Computed values

r2SCAN predicts that Si in place of Cu at a Σ5 symmetric tilt grain boundary in FCC Cu (boundary plane (210), tilt axis [001]) (uniaxial tensile strain along the GB normal at 0 K with fixed transverse dimensions, one silicon atom per 0.14 nm² of GB, bicrystal of 30 sites, 3.6 Å wide at its narrowest, 12 Å between GBs) (remark: not checked against measurements; usually a few % past an instability) has a theoretical tensile strength (peak normal stress) of 17.4 GPa.

RPBE predicts that cubic C1 Hf1 (space group Fm3̄m) (under uniaxial tension along [111], all other stress components relaxed) (remark: the same calculation in r2SCAN missed its lab check; in r2SCAN an instability sets in before the peak) has an ideal strength in tension (first peak of the true stress vs. strain curve) of 76.7 GPa.